| crystal | symmetry | case | theory | result |
|---|---|---|---|---|
| GeS2 | P21/c | - | PBEsol | calculated lowest direct band-gap energy E_dir 2.145 eV |
| MoW3S7Te | P3m1 | - | optB86b-vdW | calculated lowest direct band-gap energy E_dir 0.947 eV |
| AlGaTeSSe | Pc | +2.25% shear strain between [100] and [010] | HSE06 | calculated lowest direct band-gap energy E_dir 2.849 eV |
| KNaSrCaI6 | R3 | +2% uniaxial strain along [11-20] | AM05 | calculated lowest direct band-gap energy E_dir 4.329 eV |
| SiAsS3 | C2/m | - | rev-vdW-DF2 | calculated lowest direct band-gap energy E_dir 1.795 eV |
| NaBaHgBi | F-43m | ε_biax = +1.5% in the (111) plane | HSE06 | calculated lowest direct band-gap energy E_dir 1.029 eV; strain energy 1.536 meV/atom; mean in-plane stress σ∥ (positive = tensile) 0.579 GPa |
| C2H3InClN | P21/m | under 0.5 GPa pressure | HSE06+D3 | calculated lowest direct band-gap energy E_dir 1.376 eV; hole eff. mass (directional harmonic avg.) 0.222 m₀ |
| Li2TiBr6 | P-31m | in the unit cell of Li2HfBr6 | RS-DDH | calculated lowest direct band-gap energy E_dir 3.131 eV |